Calculated properties

1. otherwise H-covered 4H-SiC(0001), reaction PH2* → PH* + H* (decomposition of an adsorbed fragment; the group's H moves to a surface Si atom that is two bonds from its site) at two neighbouring top atoms (Si-PH2 and bare Si), 0.98 nm² cell: ωB97M-V//r2SCAN+rVV10 (remark: not checked against measurements) reaction energy -0.43 eV
2. reaction Al(CH3)2(Cp)* → Al(CH3)2* + (Cp)* on Al-terminated Al3Ta(110): optB88-vdW//rev-vdW-DF2 (remark: this method puts whole depositions too far uphill) reaction energy (each species adsorbed separately) 0.02 eV